Calculated properties

Sn substituting for Si in β-Y<sub>2</sub>Si<sub>2</sub>O<sub>7</sub> (1 in 6) was studied in GW (G₀W₀@HSE06), where its calculated largest E<sub>g</sub> near the Fermi energy equals 7.209 eV and its calculated HOMO-LUMO gap equals 7.209 eV.

Within AM05, a neutral In monovacancy in Cu<sub>2</sub>InO<sub>4</sub> (space group I4<sub>1</sub>/a) (28-atom cell) is found to have a density of states within about 0.4 eV of the Fermi energy of 0.289 states/eV per atom, a cell spin magnetic moment of 0.002 Bohr magnetons and a maximum site-projected spin moment of 0.000 Bohr magnetons.

Within HSE06, the (11-20) surface of In4P3As (space group R3m) (4.2 Å film) is found to have a calculated energy band gap of 2.40 eV.

A neutral Se-on-Sn antisite defect in YSnSe<sub>2</sub>O (space group P4/nmm) (30-atom cell) was studied in r2SCAN+D3(BJ) (remark: doubtful), where its density of states within about 0.4 eV of the Fermi energy equals 0.175 states/eV per atom.

Ra<sub>2</sub>LuSbO<sub>6</sub> (space group Fm-3m) was studied in PBEsol, where its elastic tensor component C<sub>44</sub> equals 85.01 GPa and its polycrystalline Poisson's ratio ν (Hill average) equals 0.242.

The (001) surface plane of Hf<sub>2</sub>CuSi<sub>4</sub> (space group Cmcm) (3.6 Å film) was studied in HISS, where its density of states within about 0.2 eV of the Fermi energy equals 0.467 states/eV per atom.

In2AlSb3 (space group P1) was studied in WC, where its density of states within about 0.4 eV of the Fermi energy equals 0.389 states/eV per atom.

A neutral Cl monovacancy in Cs<sub>2</sub>MnCl<sub>6</sub> (space group Fm-3m) (36-atom cell) was studied in DSH, where its calculated HOMO-LUMO gap equals 2.998 eV, its cell spin magnetic moment equals 13 Bohr magnetons and its maximum site-projected spin moment equals 4.122 Bohr magnetons.

Fe<sub>13</sub>Ga<sub>9</sub> (space group C2/m) was studied in BEEF-vdW, where its density of states within about 0.4 eV of the Fermi energy equals 0.736 states/eV per atom, its spin polarization near E<sub>F</sub> equals -46.45 % and its maximum site-projected spin moment equals 2.432 Bohr magnetons.

Within LDA, the (100) surface plane of YCo<sub>2</sub>Si<sub>2</sub> (space group I4/mmm) (7.7 Å film) (remark: doubtful: it includes the strain energy of another functional's geometry) is found to have a surface energy σ of 2.45 J m-2.

Within LDA, Ba2In2AsP (space group Pmn21) (remark: doubtful: it includes the strain energy of another functional's geometry) is found to have a formation energy referenced to the Pnma phases of BaInP and BaInAs of 1.683 meV per atom.

Within PBEsol, Ti<sub>4</sub>CrGe<sub>3</sub> (space group I4/mcm) is found to have a formation energy per atom of -0.66 eV atom⁻¹.

The (100) surface plane of HgSe (space group Pmmn) (8.7 Å film) was studied in PBEsol, where its valence band maximum below the vacuum level equals 5.49 eV. As measured, HgSe (F-43m) has an ionisation energy of 5.8 eV (photoelectric threshold).

Within r2SCAN, the (100) surface of YCo2Ge2 (space group I4/mmm) (5.8 Å film) is found to have an average nearest-neighbour interatomic distance of 2.411 Å, a geometric slab thickness excluding atomic radii of 4.151 Å and a shortest interatomic contact of 2.226 Å.

Hf2Co4Ga3 (space group C2/m) was studied in r2SCAN, where its density of states within about 0.2 eV of the Fermi energy equals 0.398 states/eV per atom, its spin polarization near E<sub>F</sub> equals 19.05 % and its maximum site-projected spin moment equals 1.162 Bohr magnetons.

Within r2SCAN, the (001) surface plane of LaZr<sub>8</sub> (space group I4/mmm) (9.0 Å film) is found to have a calculated energy band gap of 0.00 eV.

A sheet of Pd3V2S8 (space group P-3m1) (1 layer) was studied in HSE06+D3, where its electron affinity (EA) equals 4.79 eV.

Within r2SCAN+SOC, ScHfTi<sub>2</sub>Sb<sub>2</sub> (space group I4mm) is found to have a calculated energy band gap of 0.00 eV.

Within rMS-RPBEl, a neutral La monovacancy in La<sub>3</sub>Pt<sub>2</sub>In<sub>3</sub> (space group P-62m) (24-atom cell, from the pure elements) (remark: doubtful: it includes the strain energy of another functional's geometry) is found to have an E<sub>form</sub> of 3.32 eV.

Se substituting for Bi in a sheet of CuZnBi (1 in 8) was studied in r2SCAN, where its a equals 3.205 Å, its cell length b equals 3.925 Å, its separation of the outermost nuclei along the surface normal equals 6.417 Å, its average distance from the dopant site to its 6 nearest neighbors equals 2.767 Å and its per-atom area change ΔA/A<sub>0</sub> equals 0.020 %.

The (010) surface plane of BaAu<sub>2</sub>GeTe<sub>4</sub> (space group I222) (15.9 Å film) was studied in HSE06, where its average nearest-neighbour interatomic distance equals 2.724 Å, its geometric slab thickness excluding atomic radii equals 16.02 Å and its shortest interatomic contact equals 2.598 Å.

Within r2SCAN, a neutral Pd monovacancy (site 2 of 4) in Pd<sub>5</sub>Bi<sub>2</sub> (space group P-1) (28-atom cell, Bi-rich) is found to have an E<sub>form</sub> of 0.02 eV.

The (100) surface plane of InGa<sub>3</sub>Al<sub>2</sub>N<sub>6</sub> (space group C2) (9.6 Å film) was studied in r2SCAN, where its surface energy σ equals 2.14 J m-2.

Within LAK, a neutral Cu monovacancy (14-fold site) in MgTiCu<sub>4</sub> (space group P4/mmm) (24-atom cell, from the pure elements) (remark: doubtful: it includes the strain energy of another functional's geometry) is found to have an E<sub>form</sub> of 1.16 eV.

Within r2SCAN, a neutral Sn vacancy (next to 6 S) in a sheet of Sn2PtS5Se (27-atom cell) (remark: doubtful) is found to have a valence band maximum below the vacuum level of 5.56 eV.

As substituting for S (site 1 of 2) in KIrS<sub>2</sub> (space group R3m) (1 in 14) was studied in HSE06 (remark: doubtful: it includes the strain energy of another functional's geometry), where its substitution energy equals 1.80 eV.

Within LMBJ, a neutral single vacancy (site 2 of 3) in Si (space group C2/m) (54-atom cell) (remark: doubtful: the moment doesn't fit the electron count, so bands are partly filled on this k-mesh) is found to have a cell spin magnetic moment of 1 Bohr magnetons and a maximum site-projected spin moment of 0.209 Bohr magnetons.

Hf substituting for Sc in ScCu2Al3 (space group P6/mmm) (11.1% Hf) was studied in HSE06, where its density of states within about 0.4 eV of the Fermi energy equals 0.245 states/eV per atom.

Within PBEsol, the (110) surface of Ti4Ru5Sn (space group P4/mmm) (6.5 Å film) is found to have a surface energy σ of 2.43 J m-2.

CsFeCl<sub>4</sub> (space group Pnma) was studied in PBEsol, where its calculated largest E<sub>g</sub> near the Fermi energy equals 1.195 eV and its calculated HOMO-LUMO gap equals 1.195 eV.

Within optB88-vdW, Te substituting for Se in Cd<sub>3</sub>HgS<sub>3</sub>Se (space group Amm2) (1 in 4) is found to have a calculated HOMO-LUMO gap of 0.090 eV.

Within HSE06, the (100) surface plane of In<sub>3</sub>P<sub>2</sub>As (space group C2) (12.6 Å film) is found to have a calculated smallest direct gap of 1.589 eV.